DFT results

MoN6Ta5 (No. 187) ((0001) in-plane biaxial strain of -1.2%) was studied in DFT-PBEsol, where its mean density of states in a window of roughly ±0.4 eV centred on E_F equals 0.180 states/eV per atom, its ΔE vs. the undeformed cell equals 7.872 meV atom⁻¹ and its mean in-plane stress (negative in compression) equals -9.699 GPa.
Within rVV10, MoReS4 (No. 164) is found to have a mean density of states in a window of roughly ±0.4 eV centred on E_F of 0.450 states/eV per atom.
IrNi2 (No. 140) was studied in DFT (LDA), where its mean density of states in a window of roughly ±0.4 eV centred on E_F equals 1.670 states/eV per atom, its spin polarisation near the Fermi level equals -15.87 % and its largest local magnetic moment (spin contribution) equals 0.333 μ_B.
LiZnGa2 (P2/m) was studied in DFT-r2SCAN, where its mean density of states in a window of roughly ±0.4 eV centred on E_F equals 0.254 states/eV per atom.
ZrFe6Si6 (P6/mmm) was studied in DFT-PBE (remark: not the ground state), where its mean density of states in a window of roughly ±0.4 eV centred on E_F equals 0.834 states/eV per atom, its spin polarisation near the Fermi level equals -41.13 % and its largest local magnetic moment (spin contribution) equals 1.288 μ_B.
Within DFT-PBEsol, Si6C5Ge (Cm) (+1.6% uniaxial strain along [001]) is found to have a mean density of states in a window of roughly ±0.4 eV centred on E_F of 0.088 states/eV per atom, a ΔE vs. the undeformed cell of 2.467 meV atom⁻¹ and a uniaxial stress σ (positive in tension) of 4.259 GPa.
HfTi2W3N6 (P3m1) (+1% biaxial strain in the (0001) plane) was studied in vdW-DF, where its mean density of states in a window of roughly ±0.4 eV centred on E_F equals 0.395 states/eV per atom.
Ag5In3Sb4 (No. 25) ((001) in-plane biaxial strain of -1.6%) was studied in revPBE, where its mean density of states in a window of roughly ±0.4 eV centred on E_F equals 0.372 states/eV per atom.
Within LAK, Al2La3O9Ti (No. 123) is found to have a mean density of states in a window of roughly ±0.4 eV centred on E_F of 0.148 states/eV per atom and a spin polarisation near the Fermi level of 57.09 %.
Co2Ni3Si10 (No. 71) ((001) in-plane biaxial strain of -2%) was studied in DFT-PBEsol, where its mean density of states in a window of roughly ±0.4 eV centred on E_F equals 0.168 states/eV per atom, its ΔE vs. the undeformed cell equals 11.78 meV atom⁻¹ and its mean in-plane stress (negative in compression) equals -7.565 GPa.
Ag11NiSbSn3 (No. 6) ((100) in-plane biaxial strain of -3%) was studied in DFT-PBEsol, where its mean density of states in a window of roughly ±0.4 eV centred on E_F equals 0.319 states/eV per atom, its ΔE vs. the undeformed cell equals 11.25 meV atom⁻¹ and its mean in-plane stress (negative in compression) equals -3.422 GPa.
C14 Laves phase NbFe2 (P63/mmc) (-1.5% biaxial strain in the (0001) plane) was studied in DFT-PBEsol (remark: doubtful), where its mean density of states in a window of roughly ±0.4 eV centred on E_F equals 1.264 states/eV per atom, its spin polarisation near the Fermi level equals 3.94 %, its largest local magnetic moment (spin contribution) equals 0.834 μ_B, its ΔE vs. the undeformed cell equals 9.476 meV atom⁻¹ and its mean in-plane stress (negative in compression) equals -8.082 GPa.